Formula	Space group	Theory	Volume per atom [Å³/atom]
Nb₃Ti₃Ge₂Si	P-62m	PET-OMat-S (machine-learned potential)	16.4